First-principles data

- intermetallic Ti₃Co₂Au₃ (P6̄2m, #189), Cu dopant on an Au site (CuAu), 1/9 substitution: r²SCAN+rVV10 N(E) within ~0.4 eV of E_F 0.637 states/eV per atom
- intermetallic Ca₅Zn₃ (Fmmm, #69), Ni dopant on a Zn site (NiZn) (8-fold site), 1/12 substitution: OFR2 N(E) within ~0.4 eV of E_F 0.825 states/eV per atom
- intermetallic ZrIr₂In (I4/mmm, #139): HSE12s+SOC calculated band gap 0.00 eV
- strontium magnesium palladium silicide SrMgPdSi₂ (I4̄m2, #119), (100)-oriented surface, 4.2 Å thin film: mBEEF (remark: doubtful: it includes the strain energy of another functional's geometry) E_surf 0.91 J/m^2